RhIn₂ [I4/mcm, no. 140] by DFT (LDA) → computed band-gap energy 0.00 eV
ordered Cs₀.₅Rb₀.₅Ag₃Te₂ [C2/m, no. 12] by DFT-HSE06 → cell volume per atom 39.8 A^3/atom
Sr₃In₂O₆ [I4/mmm, no. 139], +1.5% biaxial strain in the (001) plane, other dimensions held by MACE-MPA-0 (machine-learned potential) → total energy per atom referenced to zero strain 5.326 meV/atom, average of the two in-plane principal stresses (tension taken as positive) 3.345 GPa
Y₂CoRu₂ [Immm, no. 71] by r²SCAN+rVV10 → density of electronic states g(E) within roughly 0.2 eV on either side of the Fermi level 0.583 states/eV per atom, spin polarisation in the vicinity of the Fermi level -10.57 %, maximum local spin moment 1.731 μB